stack of MoSe2, MoSe2 and WSe2 (bottom to top) in AbA BaB CbC stacking, sites labeled bottom to top, uppercase for anions and lowercase for cations, strained to the same lattice parameter
functional: DFT-LDA
remark: not checked against measurements; the LDA lacks long-range dispersion
interlayer binding energy (per interface): 13.27 meV/Å²

parallel-stacked bilayer MoSe2 along the AbA BcB → AbA CaC sliding path, stacking listed bottom to top, anions in uppercase
functional: optB86b-vdW
remark: not checked against measurements; sensitive to the choice of valence shells
interlayer binding energy: 24.84 meV/Å²
sliding barrier: 16.81 meV per unit cell
sliding barrier per area: 1.792 meV/Å²
peak interlayer shear stress: 478 MPa

stack of α-In2Se3-type In2S3 (fourfold side up), α-In2Se3-type In2S3 (fourfold side up) and α-In2Se3-type In2S3 (fourfold side down) (bottom to top) in AcBbA BaCcB CaAbC stacking, stacking listed bottom to top, anions in uppercase
functional: optB86b-vdW
remark: not checked against measurements; rough, as the gap is nearly or fully closed
interlayer binding energy (per interface): 19.30 meV/Å²
electrostatic potential step (vacuum above minus below): 1025.8 mV
out-of-plane 2D polarization (positive upward): 9.083 pC/m

α-In2Se3 homobilayer (both tetrahedrally coordinated sides at the interface) switching from AcBbA BcCaB to AcBbA CaAbC by interlayer sliding, εxx = εyy = +2%, atomic planes listed from the bottom, A/B/C for anions and a/b/c for cations
functional: optB86b-vdW
remark: not checked against measurements; a layer's own planes slip at some shifts, so it may keep its form only by symmetry; sensitive to the choice of valence shells
interlayer binding energy: 18.77 meV/Å²
peak interlayer shear stress: 346 MPa